Simulation summary

regular O atom (as a self-trapping site) near the interface of SiO2 on the polar faces of 4H-SiC (model 3), 1.1 Å into the amorphous SiO2 from interface 1, the Si face, (0001), of 4H-SiC against SiO2, at a site bonded to 2 Si, Fermi level at the VBM of 4H-SiC by DFT (r2SCAN) (remark: one site in one model; not checked against measurements) → formation energy of the 0 charge state from the as-built neutral site 0.00 eV
a regular Si atom (as a self-trapping site) near the interface of SiO2 on Si3N4, 5.4 Å into the amorphous Si3N4 from interface 1, at a site bonded to 4 N, Fermi level at the VBM of amorphous Si3N4 by hybrid DFT (HSE06) (remark: one site in one model; the carrier is trapped on other atoms nearby; not converged with the cell's size; not checked against measurements) → formation energy of the -2 charge state from the as-built neutral site 7.35 eV
regular Hf atom (as a self-trapping site) near the interface of HfO2/SiO2 on Si(001) (model 2), 5.0 Å into the amorphous HfO2 from interface 2, the first interface of SiO2 with HfO2, at a site bonded to 6 O, Fermi level at the VBM of Si by HISS (remark: one site in one model; not checked against measurements) → formation energy of the 0 charge state from the as-built neutral site 0.00 eV
regular Ga atom (as a self-trapping site) near the interface of amorphous Al2O3 on amorphous InGa3Zn2O8, 1.1 Å into the amorphous InGa3Zn2O8 from interface 1, at a site bonded to 4 O, Fermi level at the VBM of amorphous InGa3Zn2O8 by DFT (r2SCAN) (remark: one site in one model; not checked against measurements) → formation energy of the 0 charge state from the as-built neutral site 0.00 eV